{"formula": "amorphous oxide with a metal composition of In:Ga:Zn = 10:1:1", "case": "In atom (bonded to 5 O and 1 H; to 5 O without the defect; 2.13 Å from the defect) at an O vacancy holding one H (charge -1; as H on metal; the missing O was bonded to 3 In and 1 Ga; nearest metals In at 1.8 Å, Ga at 1.9 Å, In at 2.4 Å, In at 2.8 Å and In at 3.4 Å)", "xc": "DFT (r2SCAN)", "remark": "such values missed their lab check, which had only other elements; a learned potential made the glass; it may ionize in a larger cell; metals trap two of the electrons, and in HSE06 such forms are almost never as stable as charge +1", "¹¹⁵In C_Q [MHz]": -300, "asymmetry ηQ of the quadrupole coupling tensor": 0.25}
{"formula": "ZnS (zinc sulphide)", "sg": "P63mc", "case": "(10-10) face, wurtzite, 19.8 Å thick slab, relaxed 1×1 surface cell, cleaved across an interlayer spacing of 2.20 Å, both faces terminated by Zn and S", "xc": "DFT (r2SCAN)", "remark": "may be a surface state", "ionization potential (IP) of the highest occupied state [eV]": 6.24}
{"formula": "Ga2O3 in the amorphous state", "case": "Ga atom (bonded to 4 O; 2.82 Å from the defect) at interstitial H (charge -1; as H on metal; nearest metals Ga at 1.5 Å, Ga at 2.2 Å, Ga at 2.7 Å, Ga at 2.8 Å and Ga at 2.9 Å)", "xc": "DFT (r2SCAN)", "remark": "such values missed their lab check; a learned potential made the glass; usually not the lowest form at this charge", "⁷¹Ga quadrupole coupling C_Q (eQV_zz/h) [MHz]": -10.9, "asymmetry ηQ of the quadrupole coupling tensor": 0.20}
{"formula": "N dangling-bond site backed by two Si with H added, close to the Si3N4/polar-GaN interfaces", "case": "Si3N4/GaN interface #2 (N-polar, (000-1)), 1.8 Å on the amorphous Si3N4 side", "xc": "hybrid DFT (HSE06)", "remark": "one site in one model; a lower structure may be missing; not checked against measurements", "energy change upon passivation, with atoms supplied by or released as H2 molecules and the Fermi energy at the center of the GaN bandgap (negative when exothermic) [eV]": -2.30}
{"formula": "interstitial Si near the interface of SiO2 on Si(001) (model 3)", "case": "2.3 Å past interface 1 into the amorphous SiO2, for q = +2 bound to 2 O + 2 Si, for q = -2 bound to 3 Si", "xc": "hybrid DFT (HSE06)", "remark": "one site in one model; a metastable level; includes a wider rearrangement of the stack; the defect moves or rebonds away from this site; its depth differs with its charge; this method missed its lab check; includes rebonding", "defect level for the vertical transition from charge +2 to +1, measured from the silicon valence band edge [eV]": 0.84, "E(q = +1, geometry of q = +2) − E(q = +1, relaxed geometry) [eV]": 0.71, "ΔQ (+2/+1) [amu^½ Å]": 4.9}
{"formula": "MgZnSe2", "sg": "P-4m2", "case": "I on Se's site, an ordered alloy", "xc": "DD-RSH-CAM", "remark": "this method missed its lab check", "highest stable charge state [e]": 1, "minimum stable charge state [e]": 0.00}
{"formula": "GaAs (gallium arsenide)", "case": "Cr substitutional on Ga (Cr_Ga), charge -1, spin 2, about Cs symmetry, nucleus: Ga with 4 As at 2.41 to 2.46 Å, 4.07 Å from the atom with the most spin", "xc": "hybrid DFT (HSE06)", "N↑ − N↓ in the atom's Voronoi cell [electrons]": 0.017, "PAW-sphere s spin population of the atom [electrons]": 0.008, "p-orbital spin population in the atom's PAW sphere [electrons]": 0.008, "integrated d spin density inside the atomic PAW sphere [electrons]": 0.001}
{"formula": "GaN (gallium nitride)", "case": "In-Si pair (In_Ga–Si_Ga), charge +1, atom: In with 4 N at 2.10 to 2.15 Å, part of the defect", "xc": "DFT (r2SCAN)", "ground-state q_Bader(In) [e]": 1.55}
{"formula": "CH3CH2I* on Mo(110) at an acac precoverage of 2.3 nm⁻²", "case": "1.75 nm² cell, acac: acetylacetonate", "xc": "optB88-vdW//rev-vdW-DF2", "remark": "the same calculation in rev-vdW-DF2 missed its lab check on clean surfaces; the layer has a lower arrangement that the search missed; the clean surface's cell may differ in width", "ΔΔE_ads vs. clean surface (positive = weaker binding) [eV]": 0.32}
{"formula": "rutile (titanium dioxide)", "case": "W substitutional on Ti (W_Ti), charge 0, spin 1, about Cs symmetry, nucleus: Ti with 6 O at 1.93 to 2.00 Å, 3.56 Å from the atom with the most spin", "xc": "r2SCAN on HSE06 geometries", "remark": "hardly checked against measurements for such a metal; much of the isotropic part may be the PAW potential's error; the orbital term is left out, and may be large; in a test radical the isotropic part was over 25% off the all-electron value", "⁴⁷Ti Fermi contact term a_iso [MHz]": -6.34}
{"formula": "single zirconium atom substituted into the rhodium lattice 5.2 Å beneath the (110) face", "xc": "RPBE on rescaled rev-vdW-DF2 geometries", "remark": "the same calculation in rev-vdW-DF2 missed its lab check on pure metals", "substitutional energy of Zr at the Rh site (μ_Zr and μ_Rh from the pure solids) [eV]": -2.17}
{"formula": "lone tantalum (Ta) atom on free-standing monolayer h-BN with an isolated B vacancy, lattice stretched 2% in both in-plane directions", "xc": "HSE06+rVV10 on r2SCAN+rVV10 geometries", "remark": "not checked against measurements; assumes that the spin changes freely; leaving the opening costs more", "cross-layer diffusion barrier starting at the landing site [eV]": 0.64}
{"formula": "reaction Al(iPr-amd)(C2H5)2* → Al(iPr-amd)(C2H5)* + C2H5* on Al-terminated NiAl(100)", "case": "iPr-amd: N,N'-diisopropylacetamidinate", "xc": "rev-vdW-DF2", "remark": "this method missed its lab check", "apparent activation energy relative to the gas-phase reactant [eV]": -1.87}
{"formula": "4H-silicon carbide", "case": "F-Ti pair (F_C–Ti_Si), charge-state-specific ground-state geometry", "xc": "DFT (r2SCAN)", "remark": "not checked against measurements", "trace of the relaxation volume tensor for q = +1, EF at the VBM [Å³]": 7.6, "relaxation volume (charge state +1, electron reservoir at the CBM) [Å³]": 7.9, "change in formation energy per unit tensile biaxial strain in the (001) plane for charge state +1 with the Fermi level at the valence band maximum [meV/%]": -211, "minimum ∂E_form/∂ε over orientations, uniaxial tension along [100] with lateral relaxation, charge state +1, Fermi level at Ev [meV/%]": -98, "max. dE_f/dε over orientations (uniaxial stress ∥ [100], tensile ε > 0, q = +1, EF = E_VBM) [meV/%]": -58}
{"formula": "reaction NiCp2(g) → Ni(s) + 15/2 C(s) + 5/2 CH4(g)", "xc": "RPBE//rev-vdW-DF2", "remark": "this method missed its lab check, putting depositions too far uphill", "ZPE-uncorrected reaction energy (electronic energies only) [eV]": -4.35, "reaction free energy ΔG(T = 200 °C, pi = 1 bar for each gas) [eV]": -5.00, "reaction free energy ΔG(T = 300 °C, pi = 1 bar for each gas) [eV]": -5.13, "reaction free energy ΔG(T = 400 °C, pi = 1 bar for each gas) [eV]": -5.24}
{"formula": "(2×1)-reconstructed Ge(100) surface with each dimer capped by one OH and one H and all OH on the same side of the row", "case": "band of the Hf-N stretch of N bonded to two C and Hf (mixed with the rock of CH3 bonded to N; symmetric N-C stretch of CH3 bonded to N; 2 modes per cell) at the reacting site after the step O-H* + Hf(NMe2)4 → O-Hf(NMe2)3* + HNMe2, 1.3 nm² surface cell", "xc": "DFT-PBEsol", "remark": "not checked against measurements; another conformer than in r2SCAN+rVV10; the product may have lower forms", "infrared intensity per cell for polarization perpendicular to the surface [km/mol]": 9.8}